Calculations on the reaction Ti(N(CH3)2)2(NH2)Cl* + H* → Ti(N(CH3)2)2(NH2)* + HCl* on N/Ti-terminated TiN(100) with RPBE//rev-vdW-DF2 (remark: the saddle is only one stage's, and another may be higher; freeing the products takes more than this barrier; DFT didn't follow the whole path; a reactant or product has no intact minimum) yield an activation barrier from the separately adsorbed reactants of 2.33 eV.